Calculated properties

* SrCa5(100) (C2/m), 13.0 Å thick film: PBE work function 2.88 eV
* PtAl(110) (P4/mmm), 11.4 Å thick film: PBE work function 4.70 eV
* TaNbP2 (Pc), (010) surface, 14.1 Å film: PBEsol work function 4.08 eV
* rutile-type nickel(II) fluoride(001), 6.1 Å thick film: PBEsol (remark: doubtful) work function 5.23 eV